DFT results

crystal & space group & method & result & expt. \\
\hline
Ba3FeOsO7 & Cm & r2SCAN+U & density 6.04 g/cm³; energy above competing phases 78 meV/atom & - \\
CsAgSiAs2 & Cmme & r²SCAN & density 4.69 g/cm³; energy above competing phases -22 meV/atom; cohesive energy 3.16 eV/atom & - \\
MnFe2N & C2221 & r²SCAN & density 6.89 g/cm³; energy above competing phases 190 meV/atom; cohesive energy 4.44 eV/atom; states at Fermi level 0.29 per eV per atom & - \\
NaO$_2$S & P2/c, monoclinic & r2SCAN+rVV10 & density 2.53 g/cm³; energy above competing phases 186 meV/atom; cohesive energy 4.05 eV/atom & density = 2.37 g/cm³ \\
NaCaScF6 & C2/c & r²SCAN & density 3.34 g/cm³; energy above competing phases 40 meV/atom; cohesive energy 5.34 eV/atom & - \\
FeMn$_2$Si & F$\bar{4}$3m, cubic & PBE & density 7.38 g/cm³; energy above competing phases -29 meV/atom; cohesive energy 4.67 eV/atom; states at Fermi level 0.14 per eV per atom & - \\
GeMn$_2$ & P4/nmm, tetragonal & r²SCAN & density 6.86 g/cm³; energy above competing phases -4 meV/atom; cohesive energy 3.63 eV/atom; states at Fermi level 0.43 per eV per atom & - \\
CdMn$_2$O$_4$ & I4$_1$/a, tetragonal & PBE & density 5.58 g/cm³; energy above competing phases 11 meV/atom; cohesive energy 4.50 eV/atom & CdMn2O4 (I41/amd): density = 5520 kg/m³ \\
Zn$_3$Se$_3$·8H$_2$O & P2$_1$, monoclinic & r2SCAN+rVV10 & density 2.94 g/cm³; energy above competing phases 22 meV/atom; cohesive energy 3.44 eV/atom & - \\
LiNa$_5$Sb$_2$ & Pmmn, orthorhombic & r²SCAN & density 2.77 g/cm³; energy above competing phases 7 meV/atom; cohesive energy 2.11 eV/atom & - \\
Li2BaPb3 & P6/mmm & r²SCAN & density 7.51 g/cm³; energy above competing phases 5 meV/atom; cohesive energy 2.78 eV/atom; states at Fermi level 0.35 per eV per atom & - \\
MgTe & F-43m & r²SCAN & density 3.73 g/cm³; energy above competing phases -525 meV/atom; cohesive energy 3.05 eV/atom & MgTe (phase not stated): cohesive energy = 132 kcal/mol (four-coordinate structure); MgTe (wurtzite, P63mc): density = 3.86 g/cm³ (calculated density) \\